Simulation summary

1. Ti3TaPd [C2/m]: r²SCAN plasma frequency ωp 3.02 eV, rms Fermi velocity ⟨v_F²⟩^(1/2) 2.73 ×10⁵ m/s, ρ0 × λ 15.3 ×10⁻¹⁶ Ω m², lowest plasma frequency ωp 2.23 eV, largest principal value of ωp 3.91 eV, ρλ product along the best axis 9.04 ×10⁻¹⁶ Ω m²
2. Pd2PtB [Pmmn]: r²SCAN electron occupation of the 4d subshell per palladium atom 9.2, centre of gravity of the occupied Pd 4d states with respect to the Fermi energy -3.14 eV, electron occupation of the 5d subshell per platinum atom 8.9, centre of gravity of the occupied Pt 5d states with respect to the Fermi energy -3.71 eV, electron occupation of the 2p subshell per boron atom 2.3, centre of gravity of the occupied B 2p states with respect to the Fermi energy -5.28 eV
3. CoNiGa2 [P4/mmm]: r²SCAN shortest Co–Ga distance 2.47 Å, shortest Ni–Ga distance 2.50 Å
4. Tl2TcF6 [P-3m1]: r²SCAN average atomic basin volume of thallium from Bader analysis 26.8 Å^3, average atomic basin volume of technetium from Bader analysis 10.3 Å^3, average atomic basin volume of fluorine from Bader analysis 14.1 Å^3
5. Ti2WAl [P4/mmm]: r²SCAN average atomic basin volume of titanium from Bader analysis 11.0 Å^3, average atomic basin volume of tungsten from Bader analysis 23.4 Å^3, average atomic basin volume of aluminum from Bader analysis 19.1 Å^3
6. Ca2Pt3CuSi4 [P-4m2]: r²SCAN E_form -0.9 eV per atom
7. Ag3Zn4Ga2 [P3m1]: r²SCAN ρλ product along the least favorable axis 14.2 ×10⁻¹⁶ Ω m²
8. Y4PtS3 [Cmmm]: r²SCAN mean net atomic charge of Y from Bader analysis 1.79 e, mean net atomic charge of Pt from Bader analysis -2.27 e, mean net atomic charge of S from Bader analysis -1.62 e
9. Ca2Cu3O5 [Cmmm]: r²SCAN net magnetic moment μ 0.0 μB/atom
10. linarite (PbCu(SO4)(OH)2): r²SCAN+U+rVV10 magnetic moment on the copper atom 0.72 μB; vs experiment: PbCu(SO4)(OH)2 (phase not stated): ordered moment = 0.5 μB (single crystal, for Cu, 1.7 K, approximate; incommensurate helical structure, neutron diffraction)
11. HfTi2N3 [Immm]: r²SCAN K0 280 GPa
12. Ac2Ni2I [P-6m2]: r²SCAN+rVV10 unscreened plasma energy of the conduction electrons 2.52 eV, lowest of the three principal unscreened plasma energies 1.40 eV, lowest bulk plasmon energy 11.40 eV, αs (opaque sample) 51 %, T_vis of a 10 nm film 40 %, width of the photon-energy range with hyperbolic dispersion 0.00 eV
13. MgPd2Al9 [I4_1/amd]: r²SCAN K0 97 GPa
14. BaSrMgAg [Amm2]: r²SCAN saturation magnetic polarisation Js 0.011 T, spin polarization at EF -12 %
15. VRuGe [P-3m1]: r²SCAN + SOC anisotropy constant K -1.11 MJ/m³, magnetic anisotropy energy (MAE) -0.28 meV per magnetic atom, total spin magnetisation (μ₀M_spin) 0.15 T
16. Ba2Cu [I4/mmm]: r²SCAN+rVV10 mean net atomic charge of Ba from Bader analysis 0.70 e, mean net atomic charge of Cu from Bader analysis -1.41 e
17. Y2VNi9 [P4/mmm]: r²SCAN ρλ product along the least favorable axis 37.6 ×10⁻¹⁶ Ω m²
18. Zr2Fe2Ni5 [C2/m]: r²SCAN DOS(EF) 0.56 per eV per atom
19. AgGeTeO6 [C2/c]: r²SCAN K0 114 GPa
20. Dy2Co(SO4)2(TeO3)2 [P-1]: HSE (remark: 4f levels left out) theoretical electronic band gap 4.7 eV
21. ZrCo4Ag [F-43m]: r²SCAN shortest Co–Co bond length 2.41 Å, shortest Co–Ag distance 2.84 Å, shortest Zr–Co distance 2.84 Å
22. CaMg14NiO16 [Pmmm]: r²SCAN+U elastic modulus c44 142 GPa, elastic modulus c55 139 GPa, elastic modulus c66 140 GPa
23. Ag5Al4 [C2/m]: r²SCAN PDOS(EF) of silver 4d orbitals per eV per atom of Ag 0.054, PDOS(EF) of aluminum 3p orbitals per eV per atom of Al 0.28
24. PuB2 [P6/mmm]: r²SCAN lightness (L*) 79, a* value -2, CIELAB b* 5, CIE 1976 a,b chroma 5
25. CaRh2Ga2 [P4/nmm]: r²SCAN width of the photon-energy range with hyperbolic dispersion 0.00 eV, mean imaginary dielectric constant ε₂ due to interband transitions at wavelengths of 800 to 2500 nm 45
26. aluminogermanate sodalite Na4Al3Ge3O12Br: r²SCAN shifted to the HSE06 gap static refractive index n(0) 1.54, electronic contribution to the dielectric constant 2.37, n at 589 nm 1.56, reciprocal dispersive power 49, lowest photon energy with direct absorption coefficient α_dir ≥ 1 μm⁻¹ 5.51 eV, theoretical E_onset − Eg 0.04 eV
27. Ca2Ni3ZnGe4 [P-4m2]: r²SCAN real part ε1 of the complex permittivity for 633 nm light -5.7, Im(ε) at 633 nm 11
28. SrIrAs2 [Cmcm]: r²SCAN E_form -0.8 eV per atom
29. chromium(III) tantalate [P2_1/c]: r²SCAN+U energy offset ΔE to the next same-spin valence band 0.18 eV
30. Co3Ni12Rh [P4/mmm]: r²SCAN average atomic basin volume of cobalt from Bader analysis 10.4 Å^3, average atomic basin volume of nickel from Bader analysis 10.7 Å^3, average atomic basin volume of rhodium from Bader analysis 14.4 Å^3
31. Li3InN2 [Ia-3]: r²SCAN average atomic basin volume of lithium from Bader analysis 3.1 Å^3, average atomic basin volume of indium from Bader analysis 16.2 Å^3, average atomic basin volume of nitrogen from Bader analysis 19.4 Å^3
32. C7H13N5 [P-1]: r²SCAN+rVV10 electron DOS mass mde 9.2 mₑ, conduction-band effective DOS at room temperature 7.1e+20 cm⁻³, splitting between the lowest and second-lowest conduction bands 0.02 eV, effective mass of a hole (m*h) 6.6 mₑ, hole density-of-states effective mass 7.2 mₑ, effective density of states at the valence band edge at room temperature 4.9e+20 cm⁻³